Calculated properties

r²SCAN predicts that YOF (Fddd) has a number of electrons in occupied 4d states per Y atom of 1.1, a mean energy of the filled yttrium 4d states measured from the valence band edge of -2.27 eV, a number of electrons in occupied 2p states per O atom of 5.0, a mean energy of the filled oxygen 2p states measured from the valence band edge of -1.06 eV, a number of electrons in occupied 2p states per F atom of 5.6 and a mean energy of the filled fluorine 2p states measured from the valence band edge of -3.27 eV.
r²SCAN gives BiGaV₂O₈ (P3̄m1) an electron effective mass m* of 2.00 m0.